Computed values

[r²SCAN+rVV10] perovskite BaTiO3 with 1 Ba replaced by Y and 1 Ti by Al in a supercell of 8 formula units, one quasi-random cell, stress-free, space group Cm (remark: not checked against measurements): mean Al–X distance (X = bonded atom) = 1.974 Å, shortest Al bond length = 1.956 Å, CN_eff(Al) = 5.9, max. Al displacement from ideal site = 0.09 Å, max. O displacement from ideal site = 0.16 Å